First-principles data

Calculations on Ti on Al's site next to interstitial H in wurtzite AlN [P63mc] (charge +1, spin 1/2, about Cs symmetry, nucleus: Al with 4 N at 1.87 to 1.89 Å, 3.16 Å from the atom with the most spin, mean of 2 alike) with PBEsol on HSE06 geometries (remark: this charge is never the stable one) yield a quadrupole coupling constant C_Q(²⁷Al) of -2.23 MHz and a Voronoi spin population of the atom of 0.005 electrons.